Calculated properties

According to optB86b-vdW on r²SCAN geometries, Os solute in Mo₂C in Pbcn (Δμi ≤ 0 and vacancy E_f ≥ 0 as the only bounds on the rich limits, no limits from other compounds) (remark: not checked against measurements) has an equilibrium activation energy of diffusion as an interstitial, from its most stable site (Mo-rich) of 5.41 eV and an equilibrium activation energy of diffusion as an interstitial, from its most stable site (C-rich) of 5.69 eV.

At the HSE level, a Ti–B defect pair (Ti_Si–B_Si) in beta-Si₃N₄ in P6₃/m (lowest-energy configuration for each charge state) (remark: the pair may not be bound; the supercell may bias an open shell's anisotropy; not checked against measurements) shows a lowest principal value of the elastic dipole (positive if it expands the crystal) (charge -2, Fermi level at the valence band top) of -2.5 eV, a middle principal value of the elastic dipole (positive if it expands the crystal) (charge -2, Fermi level at the valence band top) of 6.1 eV and a highest principal value of the elastic dipole (positive if it expands the crystal) (charge -2, Fermi level at the valence band top) of 9.9 eV.

At the r²SCAN+rVV10//rev-vdW-DF2 level, the reaction 2 MoOCl4(g) + 3 SiH4(g) → Mo(s) + MoO2Cl2(g) + 3 SiCl2(g) + 6 H2(g) (remark: this method missed its lab check, putting depositions too far uphill) shows an electronic reaction energy of 1.31 eV, a reaction free energy with each gas at 1 bar (200 °C) of -2.23 eV, a reaction free energy with each gas at 1 bar (300 °C) of -2.90 eV and a reaction free energy with each gas at 1 bar (400 °C) of -3.57 eV.

At the rev-vdW-DF2 level, the band of the O-H stretch of hydrogen-bonded OH bonded to Si (one mode per cell) at the reacting site before the step Hf-O-H* + SiMe3(NMe2) → Hf-O-SiMe3* + HNMe2 (earlier: HfCl4 binds at O-H and loses Cl as HCl, then H2O replaces the grafted group's Cl with OH, releasing HCl (three times)) on OH-terminated α-cristobalite SiO₂(101) with 4.9 single Si-OH groups per nm² (cell area 1.6 nm²) (remark: such values missed their lab check in r2SCAN+rVV10) shows a harmonic wavenumber of 3198 cm-1.

At the RPBE level, a single Ni atom adsorbed on the W(110) surface at a biaxial tensile strain of 3% (remark: the same calculation in r2SCAN+rVV10 missed its lab check on metal adatoms) shows an adsorption energy from the free atom (negative if bound) of -4.364 eV.

According to HSE, N on O's site next to Zr on Hf's site in HfO2 in Pca21 (charge 0, spin 1/2, on the O site with 3 Hf at a mean 2.10 Å, about C1 symmetry, nucleus: O with 4 Hf at 2.13 to 2.24 Å, 2.78 Å from the atom with the most spin) (remark: the electron may be partly the host's own) has an isotropic ¹⁷O hyperfine coupling a of -10.6 MHz, an axial ¹⁷O hyperfine coupling b (A∥ = a + 2b) of -4.15 MHz, a quadrupole coupling eQVzz/h of ¹⁷O of -1.53 MHz, a field-gradient asymmetry η of 0.34, a net spin on the atom (in its Voronoi cell) of 0.024 electrons and a net s spin on the atom (in its PAW sphere) of 0.001 electrons.

According to rev-vdW-DF2, NH3 adsorbed on Al/Cu-terminated η2-CuAl(001) (axes b < c < a) (remark: this method missed its lab check on binding energies) has a harmonic free energy of adsorption at 10 Pa (200 °C) of 0.03 eV, a harmonic free energy of adsorption at 10 Pa (300 °C) of 0.25 eV and a harmonic free energy of adsorption at 10 Pa (400 °C) of 0.47 eV.

At the HSE06 on r²SCAN geometries level, an O atom (bonded to 1 In and 3 Zn; 3.65 Å from the defect) at interstitial H (charge -1; as a hydroxyl; nearest metals Zn at 2.1 Å, Zn at 2.3 Å, Zn at 2.4 Å, In at 2.5 Å and In at 2.7 Å) in amorphous In-Ga-Zn oxide (In:Ga:Zn = 2:1:3) (remark: such values missed their lab check; a learned potential made the glass; the structure isn't a minimum in HSE06; metals trap two of the electrons, and in HSE06 such forms are almost never as stable as charge +1; includes a lasting rearrangement of the glass) shows a quadrupole coupling C_Q of ¹⁷O of -1.97 MHz.

According to PBEsol on HSE06 geometries, vanadium at an interstitial site in zinc-blende Si₀.₅Ge₀.₅ (an ordered alloy, charge +2, spin 3/2, about Td symmetry, nucleus: V with 4 Si at 2.51 Å and 6 Ge at 2.81 to 2.82 Å, part of the defect and with the most spin) has a net spin on the atom (in its Voronoi cell) of 1.886 electrons.

According to r²SCAN+rVV10, a rutile-type TiO₂–GeO₂ superlattice with (101) interfaces (1 + 3 cation layers per period, relaxed at zero stress, P21/c, referred to the ideal rutile unit cell axes) (remark: not checked against measurements) has a lattice constant a of 4.438 Å, a lattice constant b of 4.441 Å, a lattice constant c of 2.909 Å, a volume per formula unit of 28.67 Å³ and a largest deviation of a cell angle from 90° of 0.2 degrees.

According to DD-PBE0 on HSE06 geometries, a H–Ti defect pair (Hᵢ–Ti_Al) in wurtzite AlN in P6₃mc (charge -2, spin 1, about Cs symmetry, nucleus: Ti with 1 H at 1.76 Å and 4 N at 2.11 to 2.19 Å, part of the defect and with the most spin) (remark: transition-metal guests' couplings missed their lab check; the orbital term is left out, and may be large) has an axial ⁴⁷Ti hyperfine coupling b (A∥ = a + 2b) of -1.45 MHz.

At the r²SCAN level, a Zn atom (bonded to 4 O; 3.12 Å from the defect) at interstitial H (charge -1; as a hydroxyl; nearest metals In at 2.3 Å, Ga at 2.5 Å, Ga at 2.6 Å, Ga at 2.7 Å and Zn at 3.0 Å) in non-crystalline In–Ga–Zn oxide with [In]:[Ga]:[Zn] = 2:3:1 (remark: not checked against measurements; a learned potential made the glass; metals trap two of the electrons, and in HSE06 such forms are almost never as stable as charge +1; includes a lasting rearrangement of the glass; without the cell's charged background, about 0.2 eV higher per unit of positive charge; with the core hole its sign may differ) shows an initial-state Zn 1s binding-energy shift (relative to its element's mean in the defect-free film) of 0.35 eV and an initial-state Zn 1s binding-energy shift (relative to the same atom without the defect) of 0.27 eV.

According to HSE, interstitial O near the interface of amorphous HfO2 on amorphous InGa3Zn2O8 (0.7 Å into the amorphous HfO2 from interface 1, bonded to 2 O at charge +2, bonded to 2 Hf + 2 Zn at charge -2, Fermi level at the VBM of amorphous InGa3Zn2O8, against O2 molecules) (remark: one site in one model; includes a wider rearrangement of the stack; not checked against measurements) has a formation energy (charge -1) of 3.10 eV and a formation energy (charge -2) of 4.64 eV.

At the HISS level, near-interface oxygen vacancy in a-ZrO₂/a-Al₂O₃ (0.1 Å into the a-Al₂O₃ from interface 1) (remark: one site in one model; a metastable level in HSE06; a nearby site is lower; a lower state of another sort isn't counted; the same calculation in HSE06 missed its lab check) shows a transition level above valence band of amorphous ZrO2 (0/-1) of 4.99 eV.

At the r²SCAN with HSE06 band edges level, B at an interstitial site (Bᵢ) in ordered In₀.₅Al₀.₅P in P4̄m2 (remark: a lower state may be missing) shows a transition level above valence band (+3/+1) of 0.45 eV, a transition level below conduction band (+3/+1) of 1.82 eV, a transition level above valence band (+1/0) of 1.45 eV, a transition level below conduction band (+1/0) of 0.81 eV, a transition level above valence band (0/-1) of 1.78 eV and a transition level below conduction band (0/-1) of 0.48 eV.

According to r²SCAN+rVV10, the reaction Si-O + HBr → Si-Br + H-O of one molecule with one Si-O bond in fluorosilicate glass (SiOF) with 7% F (modelled as Si36F8O68) (at one 1.63 Å bond picked for a low product, with the attacked Si bonded to 4 O, and the leaving O to 2 Si at an angle of 128° to the bond) (remark: not checked against measurements; the glass is a bond-switching model) has an energy of the molecule beside the bond before it reacts (relative to the free gas and the empty glass) of 0.12 eV.

At the r²SCAN level, intragranular diffusion of Au in bulk Cu (remark: this method missed its lab check) shows an activation energy including any defect formation of 1.79 eV.

At the r²SCAN level, an Y–Y defect pair (Y_Zr–Y_Zr) in monoclinic ZrO₂ in P2₁/c (lowest-energy configuration for each charge state) (remark: the pair may not be bound; its two charges lie on unlike sites or axes; not checked against measurements) shows a transition level above valence band (0/-2) of 0.34 eV, a pressure coefficient of the transition level's height above the valence band (0/-2) of 9 meV/GPa and a pressure coefficient of the transition level's depth below the conduction band (0/-2) of -8 meV/GPa.

At the r²SCAN+rVV10 level, the reaction Si-H* + MgCp2 → Si-C5H5* + MgH(C5H5) (ligand's swap with surface hydrogen) on Si(100)-(2×1), with one H on each dimer atom (1.18 nm² cell) (remark: so low a frequency is only rough) shows a lower bound on the transition state's imaginary frequency of 144 cm-1.

According to DD-PBE0 on HSE06 geometries, a vanadium-for-Si substitution complexed with a F-for-C substitution in 4H-SiC (4H polytype, charge +1, spin 3/2, on the hexagonal site of C and the quasi-cubic site of Si, about C1 symmetry, nucleus: Si with 4 C at 1.85 to 1.89 Å, 3.16 Å from the atom with the most spin) (remark: this charge is never the stable one; a state with opposed spins is lower; the ground state is unsure; the isotropic part lacks core polarization) has an isotropic ²⁹Si hyperfine coupling a of -11.3 MHz and an axial ²⁹Si hyperfine coupling b (A∥ = a + 2b) of -0.74 MHz.

At the r²SCAN+rVV10 level, polar orthorhombic ZrO₂ (space group 29) with a cation-site Ti fraction of 12.5% (Zr₂₈Ti₄O₆₄ SQS (one configuration), (111) film strained biaxially by +2%, collective polarization reversal with role reversal of polar and spacer layers) (remark: this method missed its lab check; the polar phase is strongly distorted; real films switch at far lower fields) shows an intrinsic coercive field from the path's steepest slope (forward) of 3.6 MV/cm and an intrinsic coercive field from the path's steepest slope (backward) of 3.6 MV/cm.

At the r²SCAN level, an O atom (of a hydroxyl; neighbours Ga at 1.96 Å (which has 5 O), Ga at 2.20 Å (6 O), In at 2.34 Å (4 O); H at 0.970 Å; 0.97 Å from the defect) at interstitial H (charge -1; as a hydroxyl; nearest metals Ga at 2.3 Å, Ga at 2.7 Å, Ga at 2.7 Å, Ga at 2.7 Å and In at 2.8 Å) in a-In-Ga-O (cation ratio In:Ga = 1:5) (remark: such values missed their lab check; a learned potential made the glass; metals trap two of the electrons, and in HSE06 such forms are almost never as stable as charge +1; includes a lasting rearrangement of the glass; the sign means little, as η is near 1) shows a quadrupole coupling C_Q of ¹⁷O of -5.87 MHz and a field-gradient asymmetry η of 0.89.

According to LDA, Ca/Nb co-substituted Pca2₁ HfO₂ (Ca on 6.25% of cation sites, Nb on 12.5% of cation sites) (σ = 0, one Hf₂₆Nb₄Ca₂O₆₄ SQS supercell, coherent polarization reversal with polar/spacer layer exchange) (remark: not checked against measurements) has an energy of the reversed state relative to the start, with the dopants left in place of 4.6 meV per formula unit and a spontaneous polarization (half the charge switched along c) of 55.9 μC/cm².

According to B3LYP-D4/C-PCM, the aqueous-phase peroxyacetic acid oxidation of the Si-H bond in a Si(SiH₃)(SnH₃)(OH)-H cluster representing SiGeSn (1 M etchant, +3 explicit H2O, multi-step oxidation) (remark: this method missed its lab check) has a Gibbs energy rise at 25 °C (between the two points that set ωB97M-V's barrier) of 80.4 kJ/mol.